First-principles data

At the PBEsol level, In2Ga2AlAs5(010) (Cm) (4.1 Å film) shows a nearest-neighbor distance averaged over all atoms of 2.452 Å, a film thickness t from the outermost nuclear positions of 2.726 Å and a shortest interatomic distance of 2.408 Å.